Simulation summary

crystal & symmetry & case & theory & remark & activation energy of diffusion with equilibrium vacancies, Ta-rich [eV] & activation energy of diffusion with equilibrium vacancies, N-rich [eV] \\
\hline
ditantalum nitride & No. 162 & vacancy-mediated migration of Ti, on Ta's site, paired with a vacancy of Ta, rich limits set by the pure elements or spontaneous vacancies, ignoring other compounds & r2SCAN & this method missed its lab check; diffusion in real samples may be far faster & 6.12 & 4.58 \\